DFT results

LDA (VWN) run on Sc6RuTeSe [P-6] (remark: doubtful: it includes the strain energy of another functional's geometry) finished: energy of mixing from Sc6RuSe2 and Sc6RuTe2 in the P-62m structure = 5.939 meV/atom